Simulation summary

Calculations on zinc-blende GaP (F-43m) with LAK yield a longitudinal wave velocity vl of 6.32 km s⁻¹, a transverse acoustic velocity of 3.74 km s⁻¹ and a Debye temperature (ΘD) of 445 K. Experimentally, it has a longitudinal speed of sound of 6.32 km/s (298 K), a transverse speed of sound of 3.75 km/s and a Debye temperature of 456 K (zincblende).
With HSEsol, we obtain for Nd4InSbS9 (P43212) (remark: 4f levels left out) a theoretical minimum direct band gap of 3.00 eV.